DFT results

crystal, case, functional, work function [eV], measured
C49 ZrSi₂(001) surface, 3.7 Å thick layer, DFT-LDA, 4.40, ZrSi2 (Cmcm): work function 3.95 eV